Calculated properties

ordered Cd0.5Hg0.5Te (space group Pmn21, no. 31) / Stillinger-Weber (force field) / lowest optical phonon at the zone centre (negative if imaginary) 42.82 cm⁻¹